DFT results

Q: What does r2SCAN give for an O atom (bonded to 4 Zn; 3.87 Å from the defect) at interstitial H (charge -1; as a hydroxyl; nearest metals Zn at 2.4 Å, Ga at 2.5 Å, Zn at 3.0 Å, In at 3.2 Å and Ga at 3.3 Å) in amorphous In-Ga-Zn oxide (In:Ga:Zn = 4:2:3) (remark: such values missed their lab check; a learned potential made the glass; it may ionize in a larger cell; metals trap two of the electrons, and in HSE06 such forms are almost never as stable as charge +1; includes a lasting rearrangement of the glass)?
A: The ¹⁷O quadrupolar coupling constant C_Q is 1.56 MHz and the quadrupolar asymmetry parameter ηQ is 0.59.

Task: estimate the RPBE + harmonic transition-state theory on rescaled r2SCAN geometries and vibrations result for Cl migration by the interstitial mechanism in Cu (Fm-3m) (under 1 bar of Cl2, as if the solution stayed dilute and no compound formed) (remark: not checked against measurements; the small cell strains the interstitial, raising its energy; the small cell strains the saddle, raising its energy).
Answer: log10 permeability in atoms/(m·s) at 100 °C -38.8, log10 permeability in atoms/(m·s) at 400 °C -13.6 and log10 permeability in atoms/(m·s) at 800 °C -1.8

Q: What does DD-r2SCAN + one-dimensional multiphonon theory with HSE06 coupling give for the vacancy–H complex (v_{Ga}–H_{i}) in InGaZnO4 (P2/m) (ordered cation arrangement, net magnetization 1 μB (q = -1), 0 μB (q = -2)) (remark: one charge is never the lowest (negative U); depends on where the coupling is taken; such values missed their lab check badly, and real capture can be far faster)?
A: The σn (direct multiphonon, 300 K, q = -1) is 1.4e-20 cm².

Task: estimate the r2SCAN+rVV10 result for wurtzite AlN with 33.3% Sc on the cation sublattice, the Sc atoms occupying only every other basal plane (variable-cell relaxation to zero stress, Al32Sc16N48 supercell).
Answer: average Bader charge per Sc atom 1.87 e, average Bader charge per Al atom 2.49 e and average Bader charge per N atom -2.28 e

Task: estimate the HSE06 result for a Si dangling bond (backed by one Ge, one O and one Si) near the interface of HfO2/SiO2 on Si0.75Ge0.25(001) strained to Si (depth 0.6 Å in Si0.75Ge0.25 from interface 1, upper Si0.75Ge0.25(001)/SiO2 interface) (remark: one site in one model; shallow levels aren't counted).
Answer: preferred charge state in the p-type limit (Fermi level at the Si0.75Ge0.25 VBM) 1 e and equilibrium charge state with EF at the conduction band edge of Si0.75Ge0.25 0.00 e

Task: estimate the PBEsol result for Zr5Pb3Te (P6_3/mcm) (structure optimized with r2SCAN).
Answer: G/A (ballistic) across (0001) 0.234 ×10¹⁵ S/m², G/A (ballistic) across (10-10) 0.158 ×10¹⁵ S/m², G/A (ballistic) across (11-20) 0.159 ×10¹⁵ S/m² and G/A (ballistic) across (10-11) 0.212 ×10¹⁵ S/m²

Q: What does r2SCAN give for interstitial O in amorphous In-Ga-Zn oxide (In:Ga:Zn = 1:3:6) (charge -2, as an oxide ion, with O bonded to Ga at 1.84 Å, Zn at 1.98 Å, Ga at 2.00 Å, Zn at 2.48 Å) (remark: a learned potential made the glass)?
A: The highest harmonic vibrational frequency of the defect atoms (host fixed) is 611 cm⁻¹ and the net atomic charge of that O from Bader analysis is -1.32 e.

Q: What does HSE06 give for the H–N complex (H_{i}–N_{i}) in baddeleyite-type HfO2 (charge +1, spin 1/2, about C1 symmetry, nucleus: O with 4 Hf at 2.15 to 2.27 Å, 2.58 Å from the atom with the most spin) (remark: this charge is never the stable one)?
A: The local p-channel spin population (PAW-sphere projection) is 0.031 electrons.

Task: estimate the r2SCAN+rVV10//rev-vdW-DF2 result for cleavage of chlorine from surface-bound SiBr3Cl, with SiBr3 and Cl both staying adsorbed, on Mo3Si(110) terminated by silicon (remark: the same calculation in rev-vdW-DF2 missed its lab check; DFT didn't follow the whole path).
Answer: activation energy from the adsorbed reactant 0.29 eV and transition-state energy referenced to the vapor-phase reactant -0.37 eV

Q: What does ωB97M-V/SMD//B3LYP-D4 with no outer waters give for the formation of [Cu(C5H5N)(H2O)4]²⁺ from [Cu(H2O)6]²⁺ and C5H5N with release of 2 H2O in aqueous solution (ligand, in any protonation state: pyridine) (remark: this method missed its lab check; the method's mean absolute error on like measurements is 8.1 log units)?
A: The log K for binding at 25 °C is 4.3 and the standard reaction Gibbs energy at 25 °C is -24.5 kJ mol⁻¹.

Task: estimate the optB88-vdW//rev-vdW-DF2 result for cleavage of hydrogen from surface-bound AlH3I, with AlH2I and H both staying adsorbed, on Al3Ta(110) terminated by aluminum (remark: the same calculation in rev-vdW-DF2 missed its lab check).
Answer: activation energy from the adsorbed reactant 0.22 eV

Q: What does rev-vdW-DF2//r2SCAN+rVV10 give for NF3 adsorbed on an isolated graphene sheet (not dissociated, surface concentration 0.77E14 cm-2) (remark: not checked against measurements)?
A: The adsorbate binding energy Eb (more negative = stronger binding) is -0.16 eV.